Simulation summary

r2SCAN+rVV10 on rev-vdW-DF2 geometries predicts that an ordered monolayer of the carboxylic acid C3H6O2 (R-COOH → RCOO* + H*, R = ethyl, H* on a surface anion) on unmodified AlN (101̄0) surface (grafting density 3.24 molecules/nm², 1 per simulation cell) (remark: this kind of calculation missed its lab check; such changes were mostly too negative) has a change in work function on coating (the step in the vacuum level, with no band bending) of -1.88 eV.
DFT (PBEsol) predicts that Ti_4 cluster on 1L-MoTe₂ (without surface reaction) (remark: the same calculation in r2SCAN+rVV10 missed its lab check; rests on an intact structure that is metastable against reacting with the surface) has an energy of the heaped or upright form less the flat-lying form of -0.09 eV.
hybrid DFT (HSE06) gives Se on Si's site next to Sn on Si's site in diamond cubic Si (Fd-3m) (charge +1, spin 1/2, about C3v symmetry, nucleus: Si with 3 Si at 2.34 Å and 1 Se at 2.51 Å, with the most spin, mean of 3 alike) (remark: probably depends on the cell's size; the isotropic part lacks core polarization) an isotropic ²⁹Si hyperfine coupling a of -25.4 MHz and an axial ²⁹Si hyperfine coupling b (A∥ = a + 2b) of -13.7 MHz.
PBE0-D3(BJ) on r2SCAN+rVV10 geometries gives the reaction Ta-N + CH3OH → Ta-OCH3 + H-N of one molecule with one Ta-N bond in non-crystalline Ta₃N₅ (for one 2.04 Å Ta–N linkage taken as typical, its attacked Ta having 6 bonds to N and its outgoing N bridging 4 Ta at 99°, 112° and 127° to the linkage) (remark: the same calculation in r2SCAN+rVV10 missed its lab check on reaction energies; a learned potential made the glass; other bonds change too; the search is unsure in glasses with a metal; the molecule splits at another bond first; the attacked bond doesn't fully break) a reaction energy (from the free gas and the empty glass, negative if favourable) of 0.93 eV.